First-principles data

Task: estimate the r2SCAN+rVV10 result for Fr2Rb2OBr2 (#189).
Answer: net magnetic moment 0.00 μB/atom

Task: estimate the r2SCAN+rVV10 result for NaInTe2 (#122).
Answer: density 4.39 g/cm³ and cohesive energy 2.90 eV/atom

Q: What does r2SCANh give for Ba2RuH4 (P42/mnm)?
A: The computed band gap is 2.10 eV.

Q: What does r2SCAN give for ordered Mg0.5Zn0.5SiP2 (#7)?
A: The volume is 19.9 Å³/atom.

Task: estimate the r2SCAN+U result for LiMnRuO4 (#74).
Answer: formation energy -1.71 eV/atom

Task: estimate the r2SCAN result for RhVO4 (I41md).
Answer: density 5.96 g/cm³ and cohesive energy 5.41 eV/atom

Q: What does r2SCAN give for Ba2SrMoO6 (Fm-3m)?
A: The density is 5.79 g/cm³, the energy above competing phases is 24 meV/atom and the cohesive energy is 5.70 eV/atom.

Q: What does PBE give for MoCr (#221)?
A: The computed band gap is 0.00 eV.

Task: estimate the r2SCAN+rVV10 result for Cs2CrAs2 (#72).
Answer: computed band gap 0.00 eV

Q: What does r2SCAN+U fit to orders, Monte Carlo give for LiV4OF7 (#99) (transition: Néel)?
A: The Néel temperature by the fit to orders is 335 K.

Task: estimate the PBEsol result for europium(III) borate (#19).
Answer: energy to lift an f electron into the empty bands, in the Hubbard-I limit 8.4 eV

Task: estimate the r2SCAN result for Li2MgAl (#225).
Answer: density 1.58 g/cm³, energy above competing phases 46 meV/atom, cohesive energy 2.21 eV/atom and states at Fermi level 0.29 per eV per atom